DFT results

r²SCAN run on YIrPtSi₂ (space group #129), neutral platinum-on-iridium antisite, vs. pure elements, 40 atoms/cell finished: formation enthalpy = 0.19 eV
GGA-PBEsol run on MnFe₆Al₅, slab cut parallel to the (010) plane, thickness ≈ 12 Å, indexed as {110} in the underlying cubic cell finished: theoretical bandgap energy = 0.00 eV